Computed values

We ran HSE06 on a Si interstitial in CuAu-I Ga₀.₅Al₀.₅As (chemically ordered alloy) and found that its dNN(Si–Ga) at q = -2 is 2.28 Å.